DFT results

monoclinic SnGeBi<sub>2</sub>Se<sub>5</sub>(010) (space group Cm), 11.6 Å film by GGA-PBEsol -> electron affinity 3.9 eV
InSbSe, Pb-for-Sb substitution (site 2 of 2) in a sheet, 1 in 12 by r2SCAN+rVV10 (remark: doubtful) -> electron affinity 4.8 eV